Calculated properties

crystal  system  theory  remark  result
molybdenum cluster (n = 2) on a bare monoclinic-phase HfO2(-111) substrate  most favorable adsorption geometry found, cluster unreacted with the surface  PBEsol  the same calculation in r2SCAN+rVV10 missed its lab check; rests on an intact structure that is metastable against reacting with the surface  Eb = [n E_adatom/slab − E_cluster/slab − (n − 1) E_slab]/n 2.32 eV; ΔE for detaching one adatom to infinite separation on the surface 4.64 eV
2-atom Ti cluster on Ru(0001), with a full layer of H in fcc hollows  lowest-energy isomer located, incl. any surface reaction  r²SCAN+rVV10  this method missed its lab check; it reacts with the surface, and a lower structure may well be missing  Eb = [n E_adatom/slab − E_cluster/slab − (n − 1) E_slab]/n 0.43 eV; E_f/atom, referenced to the bulk metal -0.49 eV; binding energy per atom relative to free atoms (positive = bound) 5.36 eV
2-atom Cu cluster on hydroxylated α-Al2O3(0001), with 15.3 bridging OH per nm²  most favorable adsorption geometry found, cluster unreacted with the surface  rev-vdW-DF2  the same calculation in r2SCAN+rVV10 missed its lab check; may include a change of the surface itself; a cluster changed between flat and heaped in this method  Eb = [n E_adatom/slab − E_cluster/slab − (n − 1) E_slab]/n 0.93 eV; ΔE for detaching one adatom to infinite separation on the surface 1.87 eV; E_f/atom, referenced to the bulk metal 1.82 eV; binding energy per atom relative to free atoms (positive = bound) 1.78 eV
Ag_6 on clean Ta-terminated θ-TaN(0001)  most favorable adsorption geometry found, cluster unreacted with the surface  r²SCAN+rVV10  this method missed its lab check; the program warned about an electronic state; the slab's magnetism may be an artefact  Eb = [n E_adatom/slab − E_cluster/slab − (n − 1) E_slab]/n 0.06 eV; ΔE for detaching one adatom to infinite separation on the surface 0.10 eV; E_f/atom, referenced to the bulk metal -0.36 eV; binding energy per atom relative to free atoms (positive = bound) 3.54 eV; dissociation energy into adsorbed 4-atom and 2-atom clusters 0.24 eV; dissociation energy into adsorbed 3-atom and 3-atom clusters 0.29 eV
2-atom Ru cluster supported on α-cristobalite SiO2(101) with a single-silanol density of 4.9 nm⁻²  most favorable adsorption geometry found, cluster unreacted with the surface  rev-vdW-DF2  the same calculation in r2SCAN+rVV10 missed its lab check; may include a change of the surface itself; rests on an intact structure that is metastable against reacting with the surface  Eb = [n E_adatom/slab − E_cluster/slab − (n − 1) E_slab]/n 1.58 eV; ΔE for detaching one adatom to infinite separation on the surface 3.16 eV
Ru_3 supported on Si(100)(2×1)-H, two H per dimer (one on each dimer atom)  lowest-energy isomer located, incl. any surface reaction  r²SCAN+rVV10  this method missed its lab check; an atom lies within the surface; it reacts with the surface, and a lower structure may well be missing  Eb = [n E_adatom/slab − E_cluster/slab − (n − 1) E_slab]/n 0.69 eV; E_f/atom, referenced to the bulk metal 1.45 eV; binding energy per atom relative to free atoms (positive = bound) 5.22 eV
adsorbed iron cluster of 5 atoms on single-layer WSe2  most favorable adsorption geometry found, cluster unreacted with the surface  rev-vdW-DF2  the same calculation in r2SCAN+rVV10 missed its lab check  Eb = [n E_adatom/slab − E_cluster/slab − (n − 1) E_slab]/n 1.25 eV; ΔE for detaching one adatom to infinite separation on the surface 1.62 eV; E_f/atom, referenced to the bulk metal 2.24 eV; binding energy per atom relative to free atoms (positive = bound) 2.79 eV
Ir_4/β-Si3N4(10-10) with surface NH2 and NH densities of 4.5 and 4.5 nm⁻², respectively  most favorable adsorption geometry found, cluster unreacted with the surface  rev-vdW-DF2  the same calculation in r2SCAN+rVV10 missed its lab check; an atom lies within the surface; may include a change of the surface itself; rests on an intact structure that is metastable against reacting with the surface  Eb = [n E_adatom/slab − E_cluster/slab − (n − 1) E_slab]/n 2.06 eV
Ti_2/TiN(100) (clean surface)  most favorable adsorption geometry found, cluster unreacted with the surface  PBEsol  the same calculation in r2SCAN+rVV10 missed its lab check  Eb = [n E_adatom/slab − E_cluster/slab − (n − 1) E_slab]/n 0.80 eV; ΔE for detaching one adatom to infinite separation on the surface 1.61 eV; E_f/atom, referenced to the bulk metal 1.58 eV; binding energy per atom relative to free atoms (positive = bound) 4.25 eV
a 6-atom Ru cluster on bare TiC(100)  lowest form found, unreacted with the surface  r²SCAN+rVV10  this method missed its lab check  Eb = [n E_adatom/slab − E_cluster/slab − (n − 1) E_slab]/n 1.09 eV; ΔE for detaching one adatom to infinite separation on the surface 2.04 eV; E_f/atom, referenced to the bulk metal 1.28 eV; binding energy per atom relative to free atoms (positive = bound) 5.39 eV; dissociation energy into adsorbed 4-atom and 2-atom clusters 1.92 eV
adsorbed palladium cluster of 3 atoms on single-layer MoS2  most favorable adsorption geometry found, cluster unreacted with the surface  rev-vdW-DF2  the same calculation in r2SCAN+rVV10 missed its lab check  Eb = [n E_adatom/slab − E_cluster/slab − (n − 1) E_slab]/n 0.16 eV; ΔE for detaching one adatom to infinite separation on the surface 0.36 eV; E_f/atom, referenced to the bulk metal 1.52 eV; binding energy per atom relative to free atoms (positive = bound) 2.50 eV
1T-HfS2-monolayer-supported Cu4 cluster  most favorable adsorption geometry found, cluster unreacted with the surface  HSE06+D3(BJ)//r²SCAN+rVV10  the same calculation in r2SCAN+rVV10 missed its lab check; the program warned about an electronic state  Eb = [n E_adatom/slab − E_cluster/slab − (n − 1) E_slab]/n -0.10 eV; binding energy per atom relative to free atoms (positive = bound) 2.33 eV; dissociation energy into adsorbed 2-atom and 2-atom clusters 0.76 eV
Cu_5 supported on single-layer h-BN  most favorable adsorption geometry found, cluster unreacted with the surface  rev-vdW-DF2  the same calculation in r2SCAN+rVV10 missed its lab check  Eb = [n E_adatom/slab − E_cluster/slab − (n − 1) E_slab]/n 1.51 eV; ΔE for detaching one adatom to infinite separation on the surface 1.83 eV; E_f/atom, referenced to the bulk metal 1.73 eV; binding energy per atom relative to free atoms (positive = bound) 1.87 eV; dissociation energy into adsorbed 3-atom and 2-atom clusters 1.71 eV
cluster of 3 Sb atoms on Cu(111)  most favorable adsorption geometry found, cluster unreacted with the surface  r²SCAN+rVV10  this method missed its lab check  Eb = [n E_adatom/slab − E_cluster/slab − (n − 1) E_slab]/n 0.25 eV; ΔE for detaching one adatom to infinite separation on the surface 0.45 eV; binding energy per atom relative to free atoms (positive = bound) 3.55 eV
Sn_2/GaN(10-10) (clean surface)  most favorable adsorption geometry found, cluster unreacted with the surface  HSE06+D3(BJ)//r²SCAN+rVV10  the same calculation in r2SCAN+rVV10 missed its lab check  Eb = [n E_adatom/slab − E_cluster/slab − (n − 1) E_slab]/n 0.29 eV; ΔE for detaching one adatom to infinite separation on the surface 0.58 eV; binding energy per atom relative to free atoms (positive = bound) 3.23 eV
Co_2 cluster on H-terminated Si0.5Ge0.5(100)-(2×1) (one H per dimer atom)  lowest-energy isomer located, incl. any surface reaction  r²SCAN+rVV10  this method missed its lab check; an atom lies within the surface; includes the cost of raising sunken adatoms to the surface; it reacts with the surface, and a lower structure may well be missing  Eb = [n E_adatom/slab − E_cluster/slab − (n − 1) E_slab]/n 0.09 eV
Ni5 cluster adsorbed on the bare WC(0001) surface with W termination  most favorable adsorption geometry found, cluster unreacted with the surface  r²SCAN+rVV10  this method missed its lab check  Eb = [n E_adatom/slab − E_cluster/slab − (n − 1) E_slab]/n 0.23 eV; ΔE for detaching one adatom to infinite separation on the surface 0.41 eV; E_f/atom, referenced to the bulk metal 0.07 eV; binding energy per atom relative to free atoms (positive = bound) 4.78 eV; dissociation energy into adsorbed 3-atom and 2-atom clusters 0.52 eV
a 4-atom Au cluster on bare AlN(10-10)  lowest form found, unreacted with the surface  PBEsol  the same calculation in r2SCAN+rVV10 missed its lab check; a larger cell may hold a lower, longer shape  Eb = [n E_adatom/slab − E_cluster/slab − (n − 1) E_slab]/n 0.85 eV; ΔE for detaching one adatom to infinite separation on the surface 1.36 eV; E_f/atom, referenced to the bulk metal 0.59 eV; binding energy per atom relative to free atoms (positive = bound) 3.15 eV; dissociation energy into adsorbed 2-atom and 2-atom clusters 0.42 eV
adsorbed titanium cluster of 4 atoms on single-layer WS2  most favorable adsorption geometry found, cluster unreacted with the surface  rev-vdW-DF2  the same calculation in r2SCAN+rVV10 missed its lab check  Eb = [n E_adatom/slab − E_cluster/slab − (n − 1) E_slab]/n 1.48 eV; E_f/atom, referenced to the bulk metal 1.75 eV; binding energy per atom relative to free atoms (positive = bound) 3.64 eV
Ru_3 cluster on uncovered β-Mo2N(001)  most favorable adsorption geometry found, cluster unreacted with the surface  RPBE  the same calculation in r2SCAN+rVV10 missed its lab check; rests on an intact structure that is metastable against reacting with the surface  Eb = [n E_adatom/slab − E_cluster/slab − (n − 1) E_slab]/n 0.07 eV; ΔE for detaching one adatom to infinite separation on the surface 0.46 eV; E_f/atom, referenced to the bulk metal 1.41 eV; binding energy per atom relative to free atoms (positive = bound) 4.57 eV
Ag_4/GaAs(110) (clean surface)  most favorable adsorption geometry found, cluster unreacted with the surface  PBEsol  the same calculation in r2SCAN+rVV10 missed its lab check; the flat form isn't level  Eb = [n E_adatom/slab − E_cluster/slab − (n − 1) E_slab]/n 0.52 eV; ΔE for detaching one adatom to infinite separation on the surface 0.68 eV; E_f/atom, referenced to the bulk metal 0.69 eV; binding energy per atom relative to free atoms (positive = bound) 2.40 eV; dissociation energy into adsorbed 2-atom and 2-atom clusters 0.25 eV
Ti_3/ZrN(100) (clean surface)  most favorable adsorption geometry found, cluster unreacted with the surface  RPBE  the same calculation in r2SCAN+rVV10 missed its lab check  Eb = [n E_adatom/slab − E_cluster/slab − (n − 1) E_slab]/n 0.70 eV; ΔE for detaching one adatom to infinite separation on the surface 0.97 eV; E_f/atom, referenced to the bulk metal 1.25 eV; binding energy per atom relative to free atoms (positive = bound) 3.57 eV
1T-PtSe2-monolayer-supported Mo4 cluster  most favorable adsorption geometry found, cluster unreacted with the surface  rev-vdW-DF2  the same calculation in r2SCAN+rVV10 missed its lab check; rests on an intact structure that is metastable against reacting with the surface; the flat form isn't level  Eb = [n E_adatom/slab − E_cluster/slab − (n − 1) E_slab]/n 1.61 eV; ΔE for detaching one adatom to infinite separation on the surface 2.01 eV; E_f/atom, referenced to the bulk metal 2.83 eV; binding energy per atom relative to free atoms (positive = bound) 3.93 eV; dissociation energy into adsorbed 2-atom and 2-atom clusters 2.71 eV
cluster of 2 Ru atoms on Mo(110)  most favorable adsorption geometry found, cluster unreacted with the surface  RPBE  the same calculation in r2SCAN+rVV10 missed its lab check  Eb = [n E_adatom/slab − E_cluster/slab − (n − 1) E_slab]/n -0.04 eV; ΔE for detaching one adatom to infinite separation on the surface -0.07 eV; E_f/atom, referenced to the bulk metal 0.24 eV; binding energy per atom relative to free atoms (positive = bound) 5.73 eV